Q: What does r²SCAN give for N-substituted O site at the (-111) twin boundary of monoclinic-phase HfO2 (substituting on the most compressed O site, charge -1, one solute atom per 1.32 nm²) (remark: not checked against measurements; no finite-size charge correction; the two grains differ in potential)?
A: The segregation energy from a substitutional site in bulk HfO2 (negative if bound) is -0.16 eV.